Calculated properties

Within DFT-PBEsol, C1 Mg1 Sc3 (Cmmm) (on the lattice of MgSc3O) (remark: doubtful: the average over energy may be far from the value at the Fermi level itself, and can even change the other way) is found to have a density of states within about 0.2 eV of the Fermi energy of 1.200 states/eV per atom.